Crystal	Space group	System	Method	Calculated band gap energy at the crystal face [eV]
LiBa2ReN4	P21/m	(100) surface, ending in 2 N over Ba	r²SCAN	1.71
La4As2O3S6	Iba2	(110) surface plane, top layer S, then As and S	r²SCAN	1.65
AgInO5S	C2/c	(100) surface plane, top layer O, then O and AgInOS	r²SCAN	2.17
LuAsO4	I41/amd	(110) surface, ending in 2 O over LuAs	r²SCAN	4.21